First-principles data

[the study of doping limits (r²SCAN+rVV10, against HSE06's band edges)] Cu₂CdIn₂Se₅ (#8): n-type Fermi-level limit below EC = -0.13 eV, p-type dopability limit above the valence band edge = 0.04 eV, larger of the n-type and p-type doping limits = 0.04 eV
[the study of doping limits (r²SCAN, against HSE06's band edges)] Cu3PS4 (Pmn21): n-type Fermi-level limit below EC = 1.069 eV, p-type dopability limit above the valence band edge = -1.14 eV
[the study of doping limits (r²SCAN+rVV10, against HSE06's band edges)] In₃AlP₄ (#215): n-type Fermi-level limit below EC = -0.35 eV, p-type dopability limit above the valence band edge = -0.17 eV
[the study of doping limits (r²SCAN+rVV10, against HSE06's band edges)] Nd₆Ge₃Se₁₄ (#143): n-type Fermi-level limit below EC = 1.01 eV, p-type dopability limit above the valence band edge = 0.07 eV
[the study of doping limits (r²SCAN, against HSE06's band edges)] BaSiTeO₆ (#149): n-type Fermi-level limit below EC = 0.86 eV, p-type dopability limit above the valence band edge = 2.32 eV
[the study of doping limits (r²SCAN, against HSE06's band edges)] holmium oxysulfide (#164): n-type Fermi-level limit below EC = -0.63 eV, p-type dopability limit above the valence band edge = 0.03 eV
[the study of doping limits (r²SCAN+rVV10, against HSE06's band edges)] LaGaSe₂ (#6): n-type Fermi-level limit below EC = 0.11 eV
[the study of doping limits (r²SCAN, against HSE06's band edges)] wurtzite-stannite CZTS: n-type Fermi-level limit below EC = 0.45 eV, p-type dopability limit above the valence band edge = 0.17 eV, larger of the n-type and p-type doping limits = 0.45 eV
[the study of doping limits (r²SCAN+rVV10, against HSE06's band edges)] Mg₂ZnAs₂ (#156): n-type Fermi-level limit below EC = 0.21 eV, p-type dopability limit above the valence band edge = -0.48 eV
[the study of doping limits (r²SCAN, against HSE06's band edges)] SrCaMgP₂ (#36): n-type Fermi-level limit below EC = -0.085 eV
[the study of doping limits (r²SCAN, against HSE06's band edges)] In₅As₃Se₃ (#25): n-type Fermi-level limit below EC = -0.57 eV, p-type dopability limit above the valence band edge = 0.48 eV, doping limit (lesser of n-type and p-type) = -0.57 eV
[the study of doping limits (r²SCAN, against HSE06's band edges)] orthorhombic sodium tantalate (#62): n-type Fermi-level limit below EC = -0.65 eV
[the study of doping limits (r²SCAN+rVV10, against HSE06's band edges)] CdSbP (#5): n-type Fermi-level limit below EC = -0.39 eV, p-type dopability limit above the valence band edge = 0.01 eV, doping limit (lesser of n-type and p-type) = -0.39 eV
[the study of doping limits (r²SCAN, against HSE06's band edges)] MgInBr₃ (#62): n-type Fermi-level limit below EC = 0.89 eV
[the study of doping limits (r²SCAN, against HSE06's band edges)] Li₃Zn₂SbO₆ (#12): n-type Fermi-level limit below EC = 1.75 eV, p-type dopability limit above the valence band edge = 1.37 eV
[the study of doping limits (r²SCAN+rVV10, against HSE06's band edges)] Nb2O2(Se2O5)(SeO3)2 (Pc): n-type Fermi-level limit below EC = 0.99 eV, p-type dopability limit above the valence band edge = 1.39 eV
[the study of doping limits (r²SCAN+rVV10, against HSE06's band edges)] Sr₂Bi₂Te₅ (#164): n-type Fermi-level limit below EC = 0.21 eV, p-type dopability limit above the valence band edge = 0.26 eV
[the study of doping limits (r²SCAN, against HSE06's band edges)] Cd₄TeSe₂S (#121): n-type Fermi-level limit below EC = -0.89 eV, p-type dopability limit above the valence band edge = -0.07 eV
[the study of doping limits (r²SCAN, against HSE06's band edges)] AgCd₂AlTe₄ (#121): n-type Fermi-level limit below EC = 0.48 eV, p-type dopability limit above the valence band edge = 0.34 eV
[the study of doping limits (r²SCAN+rVV10, against HSE06's band edges)] AgZn2InTe4 (I-42m): n-type Fermi-level limit below EC = 0.559 eV, p-type dopability limit above the valence band edge = 0.25 eV
[the study of doping limits (r²SCAN+rVV10, against HSE06's band edges)] Ag₂CdGeTe₂Se₂ (#5): n-type Fermi-level limit below EC = 0.26 eV, p-type dopability limit above the valence band edge = 0.21 eV
[the study of doping limits (r²SCAN, against HSE06's band edges)] BaCuSF (P4/nmm): n-type Fermi-level limit below EC = 1.86 eV, p-type dopability limit above the valence band edge = -0.43 eV
[the study of doping limits (r²SCAN+rVV10, against HSE06's band edges)] Cu₂CdSn₃S₈ (#166): n-type Fermi-level limit below EC = -0.21 eV
[the study of doping limits (r²SCAN, against HSE06's band edges)] Ag₂InBO₄ (#82): n-type Fermi-level limit below EC = -0.01 eV
[the study of doping limits (r²SCAN+rVV10, against HSE06's band edges)] K₂ZnSnTe₄ (#121): n-type Fermi-level limit below EC = -0.27 eV, p-type dopability limit above the valence band edge = 0.23 eV
[the study of doping limits (r²SCAN+rVV10, against HSE06's band edges)] CuHg₂AlSe₄ (#82): n-type Fermi-level limit below EC = -0.02 eV, p-type dopability limit above the valence band edge = 0.18 eV
[the study of doping limits (r²SCAN, against HSE06's band edges)] Ca₃AsP₂ (#189): n-type Fermi-level limit below EC = -0.603 eV, p-type dopability limit above the valence band edge = -0.68 eV
[the study of doping limits (r²SCAN+rVV10, against HSE06's band edges)] Cs2Ag2ZrTe4 (C222): n-type Fermi-level limit below EC = 0.31 eV, p-type dopability limit above the valence band edge = 0.30 eV, larger of the n-type and p-type doping limits = 0.31 eV
[the study of doping limits (r²SCAN, against HSE06's band edges)] InAl₃Sb₄ (#215): n-type Fermi-level limit below EC = -0.12 eV, p-type dopability limit above the valence band edge = -0.46 eV
[the study of doping limits (r²SCAN+rVV10, against HSE06's band edges)] Ga₂GeTe (#122): n-type Fermi-level limit below EC = 0.40 eV, p-type dopability limit above the valence band edge = -0.17 eV, doping limit (lesser of n-type and p-type) = -0.17 eV
[the study of doping limits (r²SCAN+rVV10, against HSE06's band edges)] Ca₃AlAs₃ (#62): n-type Fermi-level limit below EC = -0.23 eV, p-type dopability limit above the valence band edge = -0.18 eV
[the study of doping limits (r²SCAN, against HSE06's band edges)] ErBi₂O₄Cl (#123): n-type Fermi-level limit below EC = -0.74 eV, p-type dopability limit above the valence band edge = 0.85 eV